Computed values

PBEsol+DMFT predicts that orthorhombic lanthanum ruthenium silicide (LaRuSi3) (Fmm2) has a largest lasting moment of a d shell in the paramagnet of 0.022 μB, a largest instantaneous moment of a d shell of 1.397 μB and a mass enhancement of the quasiparticles of 1.041.

PBEsol+DMFT predicts that cubic iron nickel silicide (Fe2NiSi) (F-43m) has a largest lasting moment of a d shell in the paramagnet of 2.348 μB and a largest instantaneous moment of a d shell of 2.608 μB.

PBEsol+DMFT predicts that C54-titanium disilicide (-1.2% uniaxial strain along [001]) has a largest lasting moment of a d shell in the paramagnet of 0.063 μB, a largest instantaneous moment of a d shell of 1.637 μB and a mass enhancement of the quasiparticles of 1.094.

PBEsol+DMFT gives orthorhombic hafnium vanadium carbide (HfV2C) (Cmmm) a largest lasting moment of a d shell in the paramagnet of 0.181 μB, a largest instantaneous moment of a d shell of 1.813 μB and a mass enhancement of the quasiparticles of 1.179.

PBEsol+DMFT gives PdTeSe (P3m1) a largest lasting moment of a d shell in the paramagnet of 0.033 μB, a largest instantaneous moment of a d shell of 0.873 μB and a mass enhancement of the quasiparticles of 1.025.

PBEsol+DMFT predicts that cubic intermetallic HfTiMn4 (F-43m) has a largest lasting moment of a d shell in the paramagnet of 0.670 μB, a largest instantaneous moment of a d shell of 2.107 μB and a mass enhancement of the quasiparticles of 1.664.

PBEsol+DMFT predicts that tetragonal intermetallic Co2PdPt5 (I4/mmm) has a largest lasting moment of a d shell in the paramagnet of 1.780 μB, a largest instantaneous moment of a d shell of 1.991 μB and a mass enhancement of the quasiparticles of 3.790.

PBEsol+DMFT predicts that Ba2CuO2F2 (I4/mmm) has a largest lasting moment of a d shell in the paramagnet of 0.779 μB and a largest instantaneous moment of a d shell of 0.910 μB.

PBEsol+DMFT predicts that hexagonal zirconium titanium boride (ZrTiB4) (P6/mmm) (1 + 1 superlattice) has a largest lasting moment of a d shell in the paramagnet of 0.000 μB, a largest instantaneous moment of a d shell of 1.546 μB and a mass enhancement of the quasiparticles of 1.051.

PBEsol+DMFT predicts that rhombohedral intermetallic Hf2PdAl3 (R-3m) has a largest lasting moment of a d shell in the paramagnet of 0.012 μB, a largest instantaneous moment of a d shell of 0.773 μB and a mass enhancement of the quasiparticles of 1.002.

PBEsol+DMFT predicts that D022 niobium trialuminide (-1.6% biaxial strain in the (110) plane) has a largest lasting moment of a d shell in the paramagnet of 0.051 μB, a largest instantaneous moment of a d shell of 1.695 μB and a mass enhancement of the quasiparticles of 1.081.

PBEsol+DMFT gives orthorhombic lithium rhodium fluoride (LiRhF4) (Cmmm) (-1.2% uniaxial strain along [010]) a largest lasting moment of a d shell in the paramagnet of 0.025 μB and a largest instantaneous moment of a d shell of 0.786 μB.

PBEsol+DMFT predicts that triclinic LiSrCuClF5 (P1) has a largest lasting moment of a d shell in the paramagnet of 1.795 μB and a largest instantaneous moment of a d shell of 1.843 μB.

PBEsol+DMFT predicts that monoclinic hafnium zirconium vanadium nitride (Hf2ZrVN2) (Pm) has a largest lasting moment of a d shell in the paramagnet of 0.303 μB, a largest instantaneous moment of a d shell of 1.870 μB and a mass enhancement of the quasiparticles of 1.194.

PBEsol+DMFT predicts that orthorhombic intermetallic PtNi5 (Cmmm) (on the lattice of CoNi5) has a largest lasting moment of a d shell in the paramagnet of 0.282 μB, a largest instantaneous moment of a d shell of 1.039 μB and a mass enhancement of the quasiparticles of 1.898.

PBEsol+DMFT gives SrRuIrSe6 (P312) a largest lasting moment of a d shell in the paramagnet of 0.129 μB, a largest instantaneous moment of a d shell of 1.419 μB and a mass enhancement of the quasiparticles of 1.061.

PBEsol+DMFT gives V2Se3 (R-3c) (remark: not the ground state) a largest lasting moment of a d shell in the paramagnet of 1.152 μB, a largest instantaneous moment of a d shell of 2.132 μB and a mass enhancement of the quasiparticles of 2.454.

PBEsol+DMFT gives rhombohedral cobalt platinum fluoride (CoPtF6) (R-3) (at 3 GPa) a largest lasting moment of a d shell in the paramagnet of 2.891 μB and a largest instantaneous moment of a d shell of 2.914 μB.

PBEsol+DMFT predicts that trigonal Nb4CN (P-3m1) has a largest lasting moment of a d shell in the paramagnet of 0.085 μB, a largest instantaneous moment of a d shell of 1.684 μB and a mass enhancement of the quasiparticles of 1.093.

PBEsol+DMFT predicts that trigonal intermetallic La2Zn3NiAl2 (P3m1) has a largest lasting moment of a d shell in the paramagnet of 0.085 μB, a largest instantaneous moment of a d shell of 0.976 μB and a mass enhancement of the quasiparticles of 1.083.

PBEsol+DMFT predicts that orthorhombic intermetallic MnCo (Pmmn) (on the lattice of MnIr) has a largest lasting moment of a d shell in the paramagnet of 3.179 μB and a largest instantaneous moment of a d shell of 3.441 μB.

PBEsol+DMFT predicts that hexagonal cobalt(II) telluride (P6_3/mmc) has a largest lasting moment of a d shell in the paramagnet of 0.321 μB, a largest instantaneous moment of a d shell of 1.402 μB and a mass enhancement of the quasiparticles of 1.613.

PBEsol+DMFT gives Nb4ZnAlN2 (P-6m2) a largest lasting moment of a d shell in the paramagnet of 0.144 μB, a largest instantaneous moment of a d shell of 1.719 μB and a mass enhancement of the quasiparticles of 1.119.

PBEsol+DMFT predicts that rhombohedral Au3VS3Se (R3m) has a largest lasting moment of a d shell in the paramagnet of 0.101 μB and a largest instantaneous moment of a d shell of 1.757 μB.